Within r2SCAN+D3(BJ), W2HfMoS4Se4 (Pm) is found to have a cell volume per atom of 20.0 Å³/atom.
Within DFT (PBEsol), In2ScAlAs4 (P3m1) is found to have a cell volume per atom of 26.7 Å³/atom.
SnSi3 (Fmm2) was studied in DFT (PBE), where its cell volume per atom equals 25.2 Å³/atom.
MoW2O9 (P-3m1) was studied in PET-OMAD-S (machine-learned potential), where its cell volume per atom equals 13.7 Å³/atom.